DFT results

r2SCAN+rVV10 gives Sc$_3$InN(111)/RbDyO$_2$(0001), fit 2 a shortest interatomic distance across the interface of 3.18 Å and an interface dipole barrier of 3.30 eV.

r2SCAN+rVV10 predicts that thorium mononitride (111)/lead fluoride (111) has a shortest interatomic distance across the interface of 2.22 Å and an interface dipole barrier of 0.0340 eV.

r2SCAN+rVV10 gives Fm-3m HfC(100) on R-3m RbPrSe2(10-14) a shortest interatomic distance across the interface of 2.72 Å and an interface dipole barrier of 0.378 eV.

r2SCAN+rVV10 predicts that Im-3m Li(110) on Pm-3m Ca3SnO(110) has a shortest interatomic distance across the interface of 1.99 Å and an interface dipole barrier of 1.46 eV.

r2SCAN+rVV10 predicts that Cmcm ZrSi(001) on P-3m1 Ge2As2Te5(0001) has a shortest interatomic distance across the interface of 2.55 Å and an interface dipole barrier of -0.627 eV.

r2SCAN+rVV10 predicts that silver(111)/beryllium sulfide (110) has a shortest interatomic distance across the interface of 2.62 Å and an interface dipole barrier of 0.0602 eV.

r2SCAN+rVV10 gives antimony(01$\bar{1}$5)/dimolybdenum nitride (101), fit 2 a shortest interatomic distance across the interface of 2.72 Å and a contact potential difference of 0.546 eV.

r2SCAN+rVV10 gives AuSn(0001)/yttrium niobate (010) a shortest interatomic distance across the interface of 2.28 Å and an interface dipole barrier of -0.0139 eV.

r2SCAN+rVV10 predicts that dimolybdenum carbide (111)/osmium diantimonide (010) has a shortest interatomic distance across the interface of 2.61 Å and an interface dipole barrier of -0.504 eV.

r2SCAN+rVV10 gives platinum diselenide (0001)/cubic gallium nitride (111)A a shortest interatomic distance across the interface of 1.81 Å and an interface dipole barrier of 0.0813 eV.

r2SCAN+rVV10 predicts that zirconium(10$\bar{1}$0)/beryllium oxide (10$\bar{1}$0) has a shortest interatomic distance across the interface of 2.27 Å and an interface dipole barrier of 0.735 eV.

r2SCAN+rVV10 gives lithium cobalt oxide (0001)/trigonal silica(10$\bar{1}$0) a shortest interatomic distance across the interface of 1.70 Å.

r2SCAN+rVV10 predicts that trinickel phosphide (110)/Sr$_4$P$_2$O(110) has a shortest interatomic distance across the interface of 2.21 Å and an interface dipole barrier of 2.96 eV.

r2SCAN+rVV10 gives Fm-3m LaTe(100) on I-4 BPO4(100) a shortest interatomic distance across the interface of 2.44 Å and an interface dipole barrier of -1.55 eV.

r2SCAN+rVV10 gives Mo$_3$B$_2$(100)/BaMg$_2$As$_2$(10$\bar{1}$1) a shortest interatomic distance across the interface of 2.34 Å and an interface dipole barrier of 1.94 eV.

r2SCAN+rVV10 gives cubic carbon(110)/potassium hexachlorostannate (110) a shortest interatomic distance across the interface of 2.90 Å.

r2SCAN+rVV10 gives scandium arsenide (100)/BaCu$_4$S$_3$(010) a shortest interatomic distance across the interface of 2.40 Å and an interface dipole barrier of 1.86 eV.

r2SCAN+rVV10 predicts that palladium silicide (11$\bar{2}$1)/gadolinium scandate (110) has a shortest interatomic distance across the interface of 1.66 Å and an interface dipole barrier of 2.54 eV.

r2SCAN+rVV10 predicts that P-3m1 Co2AlSi2(01-11) on Fm-3m CrN(100) has a shortest interatomic distance across the interface of 1.81 Å and an interface dipole barrier of 1.11 eV.

r2SCAN+rVV10 predicts that vanadium nitride (100)/RbHoS$_2$(0001) has a shortest interatomic distance across the interface of 3.12 Å and an interface dipole barrier of 1.93 eV.

r2SCAN+rVV10 gives P63/mmc Hf(10-11) on P-4m2 AlGaAs2(100) [zincblende (110)] a shortest interatomic distance across the interface of 2.65 Å and an interface dipole barrier of -0.367 eV.

r2SCAN+rVV10 predicts that P63/mmc La(0001) on P21/c Pd7Se2(100) has a shortest interatomic distance across the interface of 2.66 Å and a contact potential difference of -1.46 eV.

r2SCAN+rVV10 predicts that LaRh$_2$(111)/SrIn$_2$P$_2$(0001) has a shortest interatomic distance across the interface of 2.33 Å and an interface dipole barrier of -1.47 eV.

r2SCAN+rVV10 predicts that Mo$_3$B$_2$(201)/thorium diselenide (101) has a shortest interatomic distance across the interface of 2.12 Å and an interface dipole barrier of -0.546 eV.